Computed values

formula; space group; system; method; result
hexagonal intermetallic CrPt5; P-62m; -; r2SCAN-L; "density of states within about 0.4 eV of the Fermi level 1.285 states/eV per atom; spin polarisation near the Fermi level 42.13 %; largest spin moment on one atom 2.988 μB"
monoclinic intermetallic Sc3Zn7Ga2; C2/m; point defect Ge_{Ga}, 1 in 6; LDA; density of states within about 0.4 eV of the Fermi level 0.612 states/eV per atom
monoclinic HfNb2MoC4 (hafnium niobium molybdenum carbide); C2/m; (010)-oriented surface, 4.7 Å film; optB88-vdW; work function 4.32 eV
Fr2NiCl6; Fm-3m; (110) surface, 10.9 Å film; HSE06; theoretical band gap 1.94 eV